{"compound": "AgSnGe2Te4", "space_group": "P2/m", "system": "+0.75% uniaxial strain parallel to [010]", "method": "LDA", "density of states within about 0.2 eV of the Fermi level [states/eV per atom]": 0.457}
{"compound": "PtCu8", "space_group": "I4/mmm", "method": "PBEsol", "calculated band gap [eV]": 0.00}
{"compound": "Ba3V2O7", "space_group": "I4/mmm", "system": "spins alternating (100) planes", "method": "PBEsol", "net magnetic moment [μB per atom]": 0.00}
{"compound": "Cd5ZnS5Te", "space_group": "P3m1", "method": "HSE06", "mean electron effective mass [electron masses]": 0.16}
{"compound": "Sr2LiAuIn4", "space_group": "Amm2", "method": "r2SCAN", "calculated band gap [eV]": 0.00}
{"compound": "Co2V2O7", "space_group": "C2/c", "method": "HSE12s", "hole mass (harmonic mean over directions) [m_e]": 2.663, "largest spin moment on one atom [μB]": 2.662}
{"compound": "Sn2SSeTe2", "space_group": "C2", "system": "ordered C2 structure with 100% unlike-atom pairs", "method": "B3PW91", "calculated band gap [eV]": 1.33}
{"compound": "YbYO4", "space_group": "Cm", "method": "DD-RSH-CAM", "remark": "4f levels left out", "calculated smallest direct gap [eV]": 7.611}
{"compound": "NpAlGa", "space_group": "P6/mmm", "system": "+3.6% isotropic strain within the (0001) plane", "method": "TM", "net magnetic moment [μB per atom]": 1.25}
{"compound": "NbW3S3Se5", "space_group": "P3m1", "system": "at 1 gigapascals", "method": "GFN1-xTB (tight binding)", "density of states within about 0.4 eV of the Fermi level [states/eV per atom]": 0.350}
{"compound": "corundum-type V2O3", "expt.": "ordered moment 1.2 μB (for V)", "method": "HSE03", "largest spin moment on one atom [μB]": 1.897}
{"compound": "Nb3TiSi2Sn2", "space_group": "P-3m1", "system": "P-3m1 order with 5% unlike pairs", "method": "OFR2", "calculated band gap [eV]": 0.00}
{"compound": "Sn4O4TeS3", "space_group": "I4mm", "method": "r2SCAN+D3(BJ)", "volume [Å³ per atom]": 17.0}
{"compound": "MnNi6Zn", "space_group": "P-6m2", "system": "-3.6% uniaxial strain parallel to [1-100]", "method": "OFR2", "density of states within about 0.2 eV of the Fermi level [states/eV per atom]": 0.853, "spin polarisation near the Fermi level [%]": -44.66, "largest spin moment on one atom [μB]": 3.355}
{"compound": "GaAl2Bi3", "space_group": "P3m1", "method": "optPBE-vdW", "volume [Å³ per atom]": 33.7}
{"compound": "AgPO3", "space_group": "R-3", "method": "PET-OMat-S (machine-learned potential)", "shear modulus (Hill average) [GPa]": 48.10, "Young's modulus (Hill average) [GPa]": 127.3, "elastic constant C11 [GPa]": 319.6, "elastic constant C12 [GPa]": 114.5, "elastic constant C13 [GPa]": 47.65, "elastic constant C33 [GPa]": 138.5}
{"compound": "HfGeN2O", "space_group": "I4mm", "method": "r2SCAN", "hole mass (harmonic mean over directions) [m_e]": 0.628, "shear modulus (Hill average) [GPa]": 36.55, "Young's modulus (Hill average) [GPa]": 101.8, "elastic constant C11 [GPa]": 181.1, "elastic constant C12 [GPa]": 173.7}
{"compound": "Y5Pt4", "space_group": "C2/m", "method": "r2SCAN", "remark": "doubtful: the result may have an error that comes from the set-up or the analysis", "mean distance from the Y site to its first shell of neighbours [Å]": 2.994}
{"compound": "Co3Ni7", "space_group": "Amm2", "method": "r2SCAN", "density of states within about 0.2 eV of the Fermi level [states/eV per atom]": 0.930, "spin polarisation near the Fermi level [%]": -69.67, "largest spin moment on one atom [μB]": 1.942}
{"compound": "SiGe2", "space_group": "P6_222", "method": "PBEsol", "density of states within about 0.2 eV of the Fermi level [states/eV per atom]": 0.408}
{"compound": "Ir5Co7", "space_group": "P3m1", "method": "LDA", "remark": "not the ground state", "net magnetic moment [μB per atom]": 0.85}
{"compound": "Pd3Co3Pt2Ni2", "space_group": "P4mm", "method": "PBEsol", "density [g/cm³]": 13.06, "mean distance to the nearest neighbour [Å]": 2.597, "lattice constant a [Å]": 2.651, "lattice constant c [Å]": 18.16, "mean distance from the Pd site to its 8 nearest neighbours [Å]": 2.612}
{"compound": "Rb3ReO4", "space_group": "Imm2", "system": "with the lattice vectors of Cs3ReO4", "method": "r2SCAN", "hole mass (harmonic mean over directions) [m_e]": 3.521}
{"compound": "scheelite SrWO4", "system": "-3% uniaxial strain parallel to [110]", "method": "PET-OMat-S (machine-learned potential)", "volume [Å³ per atom]": 15.1}